| Compound | System | Method | Remark | Arrhenius activation energy of the reaction from the adsorbed state (250 °C) [eV] | Log10 of the rate constant of the reaction from the adsorbed state in s⁻¹ (250 °C) | Log10 of the reverse rate constant in s⁻¹ (250 °C) | Arrhenius activation energy of desorption of the gaseous product (250 °C) [eV] | Log10 of the rate constant of desorption of the gaseous product in s⁻¹ (250 °C) | Log10 of the reaction probability per collision (250 °C) |
|---|---|---|---|---|---|---|---|---|---|
| SiOCH model surface of methylated a-SiO₂ (2.8 Si-CH₃/nm², 1.4 OH/nm²) | reaction O-H* + AlEt3 → O-AlEt2* + C2H6 (AlEt3 = triethylaluminium) at a full inhibitor layer of (dimethylamino)trimethylsilane (bound by SiMe3(NMe2) + H* → SiC3H9* + C2H7N; 0.7 per nm²), supercell area 1.45 nm², p_gas = 10 Pa | transition-state theory on optB88-vdW//r2SCAN+rVV10 | not checked against measurements; one patch of a glass that a learned potential made; the slab may have a lower form; with estimated vibrations | 1.31 | 0.5 | -9.5 | 0.35 | 11.5 | -10.6 |